Calculated properties

We ran r2SCAN on orthorhombic SrRh<sub>2</sub>Ga<sub>5</sub> (Immm, #71) and found that its reflectivity (450 nm) is 56 %, its reflectivity (550 nm) is 58 %, its reflectivity (633 nm) is 61 % and its reflectivity (650 nm) is 62 %.